First-principles data

osbornite (TiN) (-0.75% biaxial strain parallel to (110)) was studied in MEAM (force field), where its energy relative to the unstrained cell equals 2.247 meV/atom and its mean in-plane stress, positive in tension equals -5.097 GPa.
ZrHf3S7Se (space group Cm) (-2.4% [010] uniaxial strain) was studied in PET-OMat-S+D3(BJ) (machine-learned potential), where its energy relative to the unstrained cell equals 5.067 meV/atom and its uniaxial stress, positive in tension equals -3.172 GPa.
SiGe (space group P3m1) (+1.5% biaxial strain parallel to (0001)) was studied in PET-OMAD-S (machine-learned potential), where its energy relative to the unstrained cell equals 5.024 meV/atom and its mean in-plane stress, positive in tension equals 2.476 GPa.
B2AsSb (space group P3m1) (-2.4% biaxial strain parallel to (0001)) was studied in GGA-PBEsol, where its energy relative to the unstrained cell equals 18.99 meV/atom and its mean in-plane stress, positive in tension equals -8.386 GPa.
Within GGA-PBEsol, ZB InP (-2% biaxial strain parallel to (001)) is found to have an energy relative to the unstrained cell of 6.368 meV/atom and a mean in-plane stress, positive in tension of -1.915 GPa.
ZrHf3O8 (space group I-42m) ([001] axis strained by -3%, remaining dimensions unchanged) was studied in PET-MAD-S 1.6 (machine-learned potential), where its energy relative to the unstrained cell equals 10.68 meV/atom and its uniaxial stress, positive in tension equals -10.79 GPa.
w-BAs (-1% biaxial strain parallel to (0001)) was studied in GFN1-xTB (tight binding), where its energy relative to the unstrained cell equals 3.460 meV/atom and its mean in-plane stress, positive in tension equals -4.364 GPa.
Within GGA-PBEsol, a 2D form of MoS2 (isotropic in-plane strain of +4%) is found to have an energy relative to the unstrained cell of 44.40 meV/atom and a mean in-plane stress, positive in tension of 5.957 N/m.
Within PET-OMat-S (machine-learned potential), Nb2TaTi3C6 (space group P2/m) ([100], [001] shear strain component = +3%) is found to have an energy relative to the unstrained cell of 5.812 meV/atom and a shear stress of 5.710 GPa.
Within PET-OMAD-S+D3(BJ) (machine-learned potential), W2S3Se (space group Cm) (+1% biaxial strain in the (100) plane) is found to have an energy relative to the unstrained cell of 3.188 meV/atom and a mean in-plane stress, positive in tension of 2.966 GPa.
Ge3Si5 (space group P3m1) ((0001) plane strained biaxially by -3%, remaining dimensions unchanged) was studied in Tersoff (force field), where its energy relative to the unstrained cell equals 28.18 meV/atom and its mean in-plane stress, positive in tension equals -7.644 GPa.
A sheet of Mo2SSe3 (-1.5% uniaxial strain along a shortest lattice vector) was studied in MACE-MPA-0 (machine-learned potential), where its energy relative to the unstrained cell equals 2.699 meV/atom and its uniaxial stress, positive in tension equals -1.882 N/m.
Within MEAM (force field), Co3Fe3Mn2 (space group Pmm2) (+3.6% [100] uniaxial strain) is found to have an energy relative to the unstrained cell of 5.888 meV/atom and a uniaxial stress, positive in tension of 1.544 GPa.
TiSrO3 (space group Imma) (-0.8% biaxial strain parallel to (001)) was studied in GGA-PBE, where its energy relative to the unstrained cell equals 1.810 meV/atom and its mean in-plane stress, positive in tension equals -2.737 GPa.
Within non-SCC DFTB (tight binding), α-cristobalite SiO2 (space group P41212) (+3.6% biaxial strain in the (001) plane) is found to have an energy relative to the unstrained cell of 7.599 meV/atom and a mean in-plane stress, positive in tension of 2.387 GPa.
VAl5 (space group R-3c) (+2% biaxial strain in the (0001) plane) was studied in PET-MAD-S 1.6 (machine-learned potential), where its energy relative to the unstrained cell equals 6.762 meV/atom and its mean in-plane stress, positive in tension equals 3.468 GPa.